First-principles data

| Crystal | Space group | System | Method | MLIP-BTE ⟨κ_lat⟩ at 300 K [W/m-K] | Lattice thermal conductivity along the most conductive direction at 300 K from the Boltzmann transport equation with a machine-learned potential [W/m-K] | Lowest principal lattice thermal conductivity (LTC) at 300 K from a phonon BTE calculation with a machine learning potential (MLP) [W/m-K] | Anisotropy factor κ_lat(max)/κ_lat(min) at T = 300 K from the BTE with MLIP force constants | MLIP-BTE average κ_lat at 300 K with no isotope scattering [W/m-K] | MLIP-BTE average phonon linewidth normalized by frequency at 300 K [%] |
|---|---|---|---|---|---|---|---|---|---|
| VMg4O5 | I4/mmm | temperature: 300 | Boltzmann equation in PET-OMat, on a structure that the potential relaxed and DFT didn't | 22.51 | 24.15 | 19.22 | 1.26 | 23.52 | 1.08 |
| AlGeP | P3m1 | temperature: 300 | Boltzmann equation in PET-MAD, on a structure that the potential relaxed and DFT didn't | 40.08 | 47.38 | 25.47 | 1.86 | 43.06 | 0.40 |